Simulation summary

Formula & Symmetry & System & Method & Remark & Result \\
\hline
Ga-Zn-O in the amorphous phase (Ga:Zn at. ratio 1:5) & - & H atom (neighbours Zn at 1.65 Å (which has 3 O), Zn at 1.70 Å (3 O), Zn at 2.09 Å (2 O); nearest O at 2.63 and 2.64 Å) at an O vacancy holding one H (charge -1; as H on metal; the missing O was bonded to 4 Zn; nearest metals Zn at 1.6 Å, Zn at 1.8 Å, Zn at 2.1 Å, Zn at 2.3 Å and Zn at 3.1 Å) & LAK on r2SCAN geometries & such values missed their lab check, which had only other elements; a learned potential made the glass; it may ionize in a larger cell; metals trap two of the electrons, and in HSE06 such forms are almost never as stable as charge +1 & ²H C_Q 0.051 MHz; quadrupolar asymmetry parameter η_Q 0.88 \\
antiferrodistortive O₃SrTi & - & cobalt incorporated on the titanium sublattice (CoTi), charge -2, spin 3/2, about Ci symmetry, nucleus: Co with 6 O at 2.05 Å, part of the defect and with the most spin & HSE06 hybrid DFT & transition-metal guests' couplings missed their lab check; some of the distortion may be the host's own; the orbital term is left out, and may be large & principal component of A(⁵⁹Co) with the smallest absolute value -109 MHz; cobalt-59 hyperfine coupling tensor eigenvalue with the second-largest absolute value -182 MHz; largest-magnitude principal value of the ⁵⁹Co hyperfine tensor -219 MHz; ⁵⁹Co isotropic HFC constant (core-electron contribution) -233 MHz \\
AuSn & P6₃/mmc, No. 194 & NiAs-type, (0001)[2-1-10] shear, other stress components relaxed & RPBE & past the first instability in r2SCAN & true shear stress τ at γ = 17.5% 2.77 GPa; true shear stress τ at γ = 21% 2.98 GPa; true shear stress τ at γ = 22.8% 2.96 GPa; true shear stress τ at γ = 24.5% 2.80 GPa \\
slab model of the tetragonal HfO₂ (112) surface (P42/nmc, free-standing, 8 cation layers) & - & 1 adsorbed H₂O per face per 36 Å² surface unit cell, indices based on a 3.6 × 3.6 × 5.2 Å unit cell & r2SCAN+rVV10 & not checked against measurements; it may have no barrier to the lower form; only metastable & cation interlayer relaxation Δd_1,2 vs. bulk (counted from the surface inward, top and bottom averaged) -7.9 %; cation interlayer relaxation Δd_2,3 vs. bulk (counted from the surface inward, top and bottom averaged) 5.0 %; cation interlayer relaxation Δd_3,4 vs. bulk (counted from the surface inward, top and bottom averaged) -0.1 %; cation interlayer relaxation Δd_4,5 vs. bulk (counted from the surface inward, top and bottom averaged) -0.2 % \\
CuCl(110) & - & reaction Cu* + Cl* + N2H4(g) → Cu vacancy + CuCl(N2H4)(g) at a top Cu atom (originally bonded to 3 Cl), 1.60 nm² cell & HSE06-D3(BJ)//r2SCAN+rVV10 & not checked against measurements; the whole slab distorted, so it may not be the real surface & energy change of the overall reaction per etched atom 1.18 eV \\
α-cristobalite SiO2(101) with 4.9 single silanols per nm² & - & reaction O-Zr(C5H5)(NMe2)(OH)* + H2O → O-Zr(C5H5)(OH)2* + HNMe2 (co-reactant's ligand exchange; following O-H* + ZrCp(NMe2)3 → O-Zr(C5H5)(NMe2)2* + HNMe2 and then O-Zr(C5H5)(NMe2)2* + H2O → O-Zr(C5H5)(NMe2)(OH)* + HNMe2; the grafted Zr is bonded to one O of the surface), 1.63 nm² cell & HSE06-D3(BJ)//r2SCAN+rVV10 & - & calculated thin-slab band gap including surface states before the reaction 4.98 eV; top of the slab's occupied states referenced to vacuum before the step -6.01 eV; lowest unoccupied orbital energy of the unreacted slab on the vacuum scale -1.03 eV; calculated final-state band gap E_g of the thin slab (with surface states, without any gas-phase product) 5.80 eV; position of the slab's highest filled level on the vacuum scale following the reaction and release of any volatile product -7.05 eV; energy of the slab's lowest unoccupied state relative to the vacuum level after reaction and removal of any gas-phase product -1.25 eV \\
Ru(0001) + 11.9 I/nm² (adsorbed on the bare surface) & - & A = 0.76 nm² per surface cell & r2SCAN+rVV10 & a rebuilt layer, which a real surface needn't reach & mean Bader charge before the modification, lifted surface Ru bonded to 5 I of the added atoms -0.06 e; Bader charge after modification (mean), lifted surface Ru bonded to 5 added I 0.45 e \\
wurtzite AlN & P63mc & Ga on Al's site next to S on N's site, in its lowest form at each charge & DD-r2SCAN & not checked against measurements & (1+/0) defect level above the top of the valence band 5.73 eV; shift per unit pressure of the (+1/0) defect level measured from the valence band edge, E_T − E_V 16 meV/GPa; ∂(E_CBM − ε(+1/0))/∂P 28 meV/GPa \\